At the DFT (r2SCAN) level, BaRhZn (P4/nmm) shows a V_zz(Ba) of -0.39 ×10²¹ V/m², a η of the EFG at Ba of 0.00, a magnitude of C_Q(Ba) of 2.21 MHz, a highest nuclear quadrupole resonance frequency of barium of 1.11 MHz, a V_zz(Rh) of 7.34 ×10²¹ V/m² and a η of the EFG at Rh of 0.00.
At the DFT (r2SCAN) level, Y4Ta2Ga3C3 (C2/c) shows a V_zz(Ta) of 10.7 ×10²¹ V/m², a η of the EFG at Ta of 0.20, a magnitude of C_Q(Ta) of 820 MHz and a highest nuclear quadrupole resonance frequency of tantalum of 175 MHz.